Calculated properties

We ran WC on molybdenum replacing tantalum (Mo_Ta) in cubic barium titanium tantalum oxide Ba2TiTaO6 in Fm-3m (1 out of 4) and found that its density of states within about 0.4 eV of the Fermi level is 0.180 states/eV per atom and its largest spin moment on one atom is 1.613 μB. We ran DFT-LDA on triclinic Ca2Mn2O2SSe in P1 and found that its largest spin moment on one atom is 4.484 μB. We ran DFT-LDA on the (100) facet of tetragonal intermetallic MgSc2Pt2 in P4/mbm (slab thickness = 14.9 Å) (remark: doubtful) and found that its density of states within about 0.2 eV of the Fermi level is 0.840 states/eV per atom. We ran HSE06 hybrid DFT on calcium replacing hafnium (Ca_Hf) in tetragonal hafnium nickel silicide HfNi2Si2 in I4/mmm (1 out of 5) (remark: doubtful: it includes the strain energy of another functional's geometry) and found that its substitution energy is 1.23 eV. We ran optB86b-vdW on cadmium replacing copper (Cd_Cu) (4-fold site) in tetragonal copper zinc oxide Cu5ZnO8 in I-4m2 (1 out of 10) (remark: doubtful: it includes the strain energy of another functional's geometry) and found that its substitution energy is -0.62 eV. When the (100) facet of tetragonal intermetallic MoRh4Pt4 in I4/mmm (slab thickness = 8.2 Å) is calculated with r2SCAN meta-GGA, the work function is 5.17 eV. When the (10-10) facet of trigonal intermetallic Hf2Ni4ZnIn in P-3m1 (slab thickness = 3.6 Å) is calculated with optPBE-vdW, the work function is 4.01 eV. When the (010) facet of orthorhombic PbCd3Se2Te2 in Amm2 (slab thickness = 5.0 Å) is calculated with PET-OMat-S (machine-learned potential), the surface energy is 0.26 J/m2. We ran TM on the (100) facet of tetragonal titanium vanadium oxide TiVO4 in I41md (slab thickness = 9.7 Å) and found that its density of states within about 0.2 eV of the Fermi level is 0.187 states/eV per atom, its spin polarisation near the Fermi level is 98.18 % and its largest spin moment on one atom is 1.608 μB. We ran r2SCAN meta-GGA on the (110) facet of tetragonal intermetallic Hf3Mn2Fe in P4/mmm (slab thickness = 8.8 Å) and found that its work function is 4.44 eV. When Rh substituting for Ni in B20 NiSi in P213 (1 in 16) is calculated with r2SCAN meta-GGA, the lattice constant a is 4.479 Å, the mean distance from the doped site to its 7 nearest neighbours is 2.448 Å and the change in volume per atom is 0.989 %. When phosphorus replacing arsenic (P_As) (site 2 of 4) in rhombohedral Mn4As6S3 in R3m (1 out of 12) is calculated with SCAN (remark: doubtful: the average over energy may be far from the value at the Fermi level itself, and can even change the other way), the density of states within about 0.4 eV of the Fermi level is 0.162 states/eV per atom.